Computed values

Within DFT-HSE06, an As vacancy near the interface of Al₂O₃ on cation-terminated In₀.₅Ga₀.₅As(001) (1.9 Å deep in In₀.₅Ga₀.₅As from its bottom cation-terminated (001) interface with Al₂O₃ (interface 2), site with 2 Ga and 2 In nearest neighbors) (remark: one site in one model; includes a wider rearrangement of the stack; the defect moves or rebonds away from this site; this method missed its lab check) is found to have a transition level above valence band of In0.5Ga0.5As (+3/+1) of 0.11 eV, a transition level below conduction band of In0.5Ga0.5As (+3/+1) of 0.41 eV, a transition level above valence band of amorphous Al2O3 (+3/+1) of 2.03 eV and a transition level below conduction band of amorphous Al2O3 (+3/+1) of 3.41 eV.